CuPt-type In0.5Al0.5P by DFT (PBE) -> formation energy -0.41 eV/atom
AgAu7Zn8 (Pm-3m) by MACE-MPA-0 (machine-learned potential) -> formation energy -0.19 eV/atom